{"formula": "(013) La4O4TeS2 surface", "sg": "Amm2, orthorhombic", "xc": "r2SCAN", "E_surf [J m-2]": 0.71}
{"formula": "GeS2", "sg": "P4_2/nmc, tetragonal", "case": "temperature: 300", "xc": "HSE06+D3", "highest principal lattice thermal conductivity at 300 K from the Peierls–Boltzmann equation with the HSE06 hybrid functional [W m⁻¹ K⁻¹]": 39.84, "average isotopically pure lattice thermal conductivity at 300 K (BTE, HSE06) [W m⁻¹ K⁻¹]": 28.85, "relative contribution of four-phonon processes to the scattering of heat-carrying modes at 300 K, from the Boltzmann transport equation with HSE06 [%]": 9.0, "phonon MFP at 50% of cumulative κL at 300 K from the HSE06 Boltzmann transport equation [nm]": 56.3, "κL along a at 300 K (HSE06, BTE) [W m⁻¹ K⁻¹]": 39.84, "bb component of the lattice thermal conductivity tensor at 300 K (BTE with HSE06 force constants) [W m⁻¹ K⁻¹]": 39.84}
{"formula": "β-LaS2", "xc": "r2SCAN", "bulk modulus [GPa]": 71}
{"formula": "AgCuHgGeTe4", "sg": "I-4, tetragonal", "xc": "Boltzmann equation in the hybrid HSE06", "relative coherence contribution to the lattice thermal conductivity at 300 K (HSE06) [%]": 5.10, "mean fractional phonon linewidth ⟨Γ/ω⟩ at T = 300 K from HSE06 [%]": 4.2}
{"formula": "Ca2Ni3O8", "sg": "C2/m, monoclinic", "xc": "r2SCAN", "ΔHf [eV atom⁻¹]": -1.70}
{"formula": "Nb3C", "sg": "Pmmn", "xc": "r2SCAN", "shear modulus G [GPa]": 91, "elastic modulus (E) [GPa]": 238}
{"formula": "(011) Pb2P2Se6 surface", "sg": "P2_1/c, monoclinic", "xc": "r²SCAN+rVV10", "ionization potential [eV]": 5.74}
{"formula": "Sr3AlO4F", "sg": "I4/mcm, tetragonal", "case": "temperature: 300", "xc": "r²SCAN+rVV10", "lattice contribution to the thermal conductivity at 300 K, maximized over direction (Boltzmann equation, r2SCAN functional) [W m⁻¹ K⁻¹]": 2.37, "isotopically pure average lattice thermal conductivity at 300 K (r2SCAN, BTE) [W m⁻¹ K⁻¹]": 2.34, "proportion of heat-carrying phonon scattering due to four-phonon interactions in an r2SCAN BTE calculation at 300 K [%]": 19.2, "Λ at κ_cum/κL = 0.5 (r2SCAN phonon BTE, 300 K) [nm]": 6.5, "lattice thermal conductivity κa at 300 K from r2SCAN BTE calculations [W m⁻¹ K⁻¹]": 2.37, "BTE-calculated b-direction phonon thermal conductivity κph at 300 K in r2SCAN [W m⁻¹ K⁻¹]": 2.37}
{"formula": "ordered Mg0.5Zn0.5O", "sg": "P3m1, trigonal", "xc": "r2SCAN", "maximum electromechanical coupling coefficient k_t² [%]": 15.9, "d33,max [pC/N]": 16.4, "highest longitudinal piezoelectric stress constant [C/m²]": 1.51, "maximum e31,f [C/m²]": 1.47, "highest longitudinal piezoelectric g constant [mV m/N]": 163.7, "maximum energy harvesting figure of merit e31,f²/ε [GPa]": 27.1}
{"formula": "(001) Sr4Cu3Mn2O4Se4 surface", "sg": "Ibam, orthorhombic", "xc": "r2SCAN", "E_surf [J m-2]": 0.70}
{"formula": "Sc6OsSb2", "sg": "P-62m, hexagonal", "xc": "the Boltzmann equation for a metal (r²SCAN, scaled by Ziman's formula, with PBEsol's spin-orbit correction)", "r2SCAN Ziman electron-phonon resistivity at 77 K, SOC-corrected where applicable [μΩ·cm]": 50.65}
{"formula": "La2InGe2", "sg": "P4/mbm, tetragonal", "xc": "r²SCAN+rVV10", "ΔHf [eV atom⁻¹]": -0.89}